Calculated properties

Crystal & Symmetry & Case & Functional & Result & measured \\
\hline
β-copper(II) pyroarsenate & - & [001] axis strained uniaxially by +1.6% & r²SCAN & unit cell dimension a 7.167 Å; b-axis lattice constant 8.221 Å; cell length c 4.986 Å; crystal density 4.729 g/cm³; average nearest-neighbor distance ⟨dNN⟩ 1.729 Å; shortest Cu–X distance (X in the first shell) 1.916 Å & unstrained Cu2As2O7 (monoclinic): density 4.67 g/cm³ \\
Ga5Al3Te3Se5 & P3m1 & at 0.5 GPa & MVS & calculated energy band gap 1.2 eV & - \\
orthorhombic NiPd3Co4 & #71 & - & PBEsol & magnetic moment per atom 1.1 μB/atom & - \\
orthorhombic AlGa2N2P & #44 & (010)-plane biaxial strain: +1%, cell clamped out of plane & B1WC & strong optical absorption onset E_onset at 10 μm⁻¹ 3.771 eV; 589 nm reflectivity 20.73 %; 589 nm refractive index 2.672; k at 589 nm 0.022; 193 nm refractive index 2.829; k at 193 nm 1.857 & - \\